Computed values

At the r2SCAN, against HSE06's band edges level, Niᵢ in Cu₂Nb₈O₂₁ [C2/m] shows a defect donor level below the conduction band edge of 0.10 eV and a depth of the deepest CTL from the closest band edge of 1.00 eV.